single W adatom on Ta(110) with 0.25 ML Ag substituted into the top layer by r²SCAN+rVV10 (remark: the added element's arrangement is assumed) → distance to the nearest Ta atom (at the easiest hop's saddle) 2.34 Å, height above the clean surface's outermost atom (at the easiest hop's saddle) 1.72 Å, Bader charge (at the easiest hop's saddle) -0.32 e, magnitude of its Hirshfeld spin moment (at the easiest hop's saddle) 0.30 μB